* C1 Ge5 in No. 189, +2% biaxial strain in the (0001) plane: GFN1-xTB (tight binding) density of states within about 0.4 eV of the Fermi energy 0.102 states/eV per atom, total energy per atom referenced to zero strain 8.780 meV atom⁻¹, mean in-plane stress (negative in compression) 3.349 GPa